When Os on Ga's site in wurtzite GaN (space group P63mc) (charge 0, spin 1/2, about Cs symmetry, nucleus: Ga with 4 N at 1.94 to 1.97 Å, 3.32 Å from the atom with the most spin, mean of 2 alike) is calculated with DD-PBE0 on HSE06 geometries (remark: the isotropic part lacks core polarization), the isotropic ⁶⁹Ga hyperfine coupling a is 32.7 MHz and the axial ⁶⁹Ga hyperfine coupling b (A∥ = a + 2b) is 1.63 MHz.
We ran r2SCAN on HSE06 geometries on substitutional calcium on the gallium site neighboring a hydrogen interstitial (Ca_Ga–H_i) in β-Ga2O3 (charge +1, spin 1/2, on the Ga site with 6 O at a mean 2.00 Å, about C1 symmetry, nucleus: Ga with 6 O at 1.94 to 2.07 Å, 2.07 Å from the atom with the most spin) (remark: the isotropic part lacks core polarization; in a test radical the isotropic part was over 25% off the all-electron value) and found that its isotropic ⁶⁹Ga hyperfine coupling a is -43.4 MHz and its axial ⁶⁹Ga hyperfine coupling b (A∥ = a + 2b) is -0.57 MHz.
When O on P's site next to a vacancy of Ga in zinc-blende GaP (space group F-43m) (charge 0, spin 1, about C3v symmetry, nucleus: Ga with 4 P at 2.36 to 2.37 Å, 4.6 Å from the atom with the most spin, mean of 6 alike) is calculated with r2SCAN on HSE06 geometries (remark: the isotropic part lacks core polarization; in a test radical the isotropic part was over 25% off the all-electron value), the isotropic ⁶⁹Ga hyperfine coupling a is -4.99 MHz and the axial ⁶⁹Ga hyperfine coupling b (A∥ = a + 2b) is -0.18 MHz.
When Zr on Ga's site in zinc-blende GaAs (space group F-43m) (charge 0, spin 1/2, about D2 symmetry, nucleus: Ga with 4 As at 2.45 Å, 8.03 Å from the atom with the most spin, mean of 4 alike) is calculated with HSE06 (remark: the isotropic part lacks core polarization), the isotropic ⁶⁹Ga hyperfine coupling a is 4.64 MHz and the axial ⁶⁹Ga hyperfine coupling b (A∥ = a + 2b) is 0.18 MHz.